First-principles data

| crystal | symmetry | functional | result |
|---|---|---|---|
| Heusler ScCo<sub>2</sub>Sn | - | DFT (r2SCAN) | one-dimensional rms displacement of Sc atoms at 0 K 0.041 Å; one-dimensional rms displacement of Co atoms at 0 K 0.041 Å; one-dimensional rms displacement of Sn atoms at 0 K 0.033 Å |
| CdZn4Se5 | R3m | DFT (r2SCAN) | one-dimensional rms displacement of Cd atoms at 0 K 0.047 Å; one-dimensional rms displacement of Zn atoms at 0 K 0.049 Å; one-dimensional rms displacement of Se atoms at 0 K 0.043 Å |
| P-AuBr | - | r2SCAN+rVV10 | one-dimensional rms displacement of Au atoms at 0 K 0.042 Å; one-dimensional rms displacement of Br atoms at 0 K 0.052 Å |
| BaBiO(BO<sub>3</sub>) | Pnma | DFT (r2SCAN) | one-dimensional rms displacement of Ba atoms at 0 K 0.038 Å; one-dimensional rms displacement of Bi atoms at 0 K 0.033 Å; one-dimensional rms displacement of B atoms at 0 K 0.056 Å; one-dimensional rms displacement of O atoms at 0 K 0.063 Å |
| Ce2(CN2)N2 | P-3m1 | DFT (r2SCAN) | one-dimensional rms displacement of Ce atoms at 0 K 0.031 Å; one-dimensional rms displacement of C atoms at 0 K 0.060 Å; one-dimensional rms displacement of N atoms at 0 K 0.063 Å |
| MgZnO<sub>2</sub> | P3m1 | DFT (r2SCAN) | one-dimensional rms displacement of Mg atoms at 0 K 0.051 Å; one-dimensional rms displacement of Zn atoms at 0 K 0.043 Å; one-dimensional rms displacement of O atoms at 0 K 0.055 Å |
| Fe<sub>6</sub>GaSi | P4/mmm | DFT (r2SCAN) | one-dimensional rms displacement of Fe atoms at 0 K 0.040 Å; one-dimensional rms displacement of Ga atoms at 0 K 0.038 Å; one-dimensional rms displacement of Si atoms at 0 K 0.048 Å |
| LiUO2(PO4)·4H2O | P4/n | r2SCAN+rVV10 | one-dimensional rms displacement of Li atoms at 0 K 0.089 Å; one-dimensional rms displacement of U atoms at 0 K 0.032 Å; one-dimensional rms displacement of H atoms at 0 K 0.143 Å; one-dimensional rms displacement of P atoms at 0 K 0.044 Å; one-dimensional rms displacement of O atoms at 0 K 0.071 Å |
| SrV<sub>10</sub>O<sub>15</sub> | Cmce | r2SCAN+U | one-dimensional rms displacement of Sr atoms at 0 K 0.060 Å; one-dimensional rms displacement of V atoms at 0 K 0.037 Å; one-dimensional rms displacement of O atoms at 0 K 0.052 Å |
| NaInSi<sub>2</sub>O<sub>6</sub> clinopyroxene | - | DFT (r2SCAN) | one-dimensional rms displacement of Na atoms at 0 K 0.070 Å; one-dimensional rms displacement of In atoms at 0 K 0.033 Å; one-dimensional rms displacement of Si atoms at 0 K 0.040 Å; one-dimensional rms displacement of O atoms at 0 K 0.056 Å |
| Ho<sub>2</sub>Zn(SO<sub>4</sub>)<sub>2</sub>(TeO<sub>3</sub>)<sub>2</sub> | P-1 | DFT (r2SCAN) | one-dimensional rms displacement of Ho atoms at 0 K 0.032 Å; one-dimensional rms displacement of Zn atoms at 0 K 0.043 Å; one-dimensional rms displacement of Te atoms at 0 K 0.034 Å; one-dimensional rms displacement of S atoms at 0 K 0.042 Å; one-dimensional rms displacement of O atoms at 0 K 0.061 Å |
| MgO | P63/mmc | DFT (r2SCAN) | one-dimensional rms displacement of Mg atoms at 0 K 0.047 Å; one-dimensional rms displacement of O atoms at 0 K 0.051 Å |
| LaAl(BO3)2 | R-3 | DFT (r2SCAN) | one-dimensional rms displacement of La atoms at 0 K 0.037 Å; one-dimensional rms displacement of Al atoms at 0 K 0.044 Å; one-dimensional rms displacement of B atoms at 0 K 0.051 Å; one-dimensional rms displacement of O atoms at 0 K 0.057 Å |
| Ti<sub>4</sub>GeC<sub>3</sub> MAX phase | - | DFT (r2SCAN) | one-dimensional rms displacement of Ti atoms at 0 K 0.036 Å; one-dimensional rms displacement of Ge atoms at 0 K 0.043 Å; one-dimensional rms displacement of C atoms at 0 K 0.050 Å |
| Cu<sub>2</sub>InO<sub>4</sub> | I4<sub>1</sub>/a | DFT (r2SCAN) | one-dimensional rms displacement of Cu atoms at 0 K 0.037 Å; one-dimensional rms displacement of In atoms at 0 K 0.034 Å; one-dimensional rms displacement of O atoms at 0 K 0.053 Å |
| Zr<sub>2</sub>Pd<sub>2</sub>InSb | I-42d | DFT (r2SCAN) | one-dimensional rms displacement of Zr atoms at 0 K 0.035 Å; one-dimensional rms displacement of Pd atoms at 0 K 0.035 Å; one-dimensional rms displacement of In atoms at 0 K 0.035 Å; one-dimensional rms displacement of Sb atoms at 0 K 0.034 Å |